Compound; Symmetry; Functional; Near-Fermi-level density of states (DOS, window half-width ≈ 0.2 eV) [states/eV per atom]; Degree of spin polarisation around E_F [%]; Largest on-site spin moment [μB]
Fe6IrGa; R-3m; HSE12; 0.260; -13.01; 3.404